Crystal  Space group  Case  Functional  Ionization potential [eV]
CsLuCdTe$_{3}$(010) slab  Cmcm, orthorhombic  top layer a half-occupied layer of Cs, then 2 Te, from the bulk band edges  HSE  2.91